DFT results

gaseous MgEt2, name: diethylmagnesium by ωB97X-D3(BJ) -> distance between the central Mg atom and a coordinating C atom 2.096 Å, ∠C–Mg–C 179 deg